We ran DD-PBE0 on F on O's site in amorphous InGaZnO4 of low density (5.24 g/cm³) (at an O site originally bonded to Zn at 1.99 Å, Zn at 2.00 Å, In at 2.05 Å, In at 2.16 Å) (remark: a learned potential made the glass; not checked against measurements; one site in one model; the ion has left its site, so it's more like an interstitial near a neutral vacancy) and found that its transition level below conduction band (+1/-1) is 0.30 eV.
When a substitutional nitrogen impurity (N_O) in an amorphous oxide of In and Zn in the atomic ratio 2:1 (at an O site originally bonded to Zn at 1.96 Å, Zn at 2.04 Å, In at 2.13 Å, In at 2.20 Å) is calculated with HSE06 (relaxed in HSE06) (remark: a learned potential made the glass; not checked against measurements, and a related check on crystals missed; the RPA puts such levels lower in energy; one site in one model), the transition level below conduction band (+1/-1) is 0.66 eV.